Simulation summary

hydroxylated m-ZrO2(-111) surface (4.5 bridging OH/nm²), H2 adsorbed on a full inhibitor layer of ethanol (bound by EtOH + OH* → C2H5O* + H2O; 4.5 per nm²), simulation cell cross-section 1.33 nm²
functional: r²SCAN+rVV10
closest approach of the molecule's H to any surface Zr atom: 3.30 angstrom
net molecular charge in the adsorbed state (Bader partitioning): -0.01 e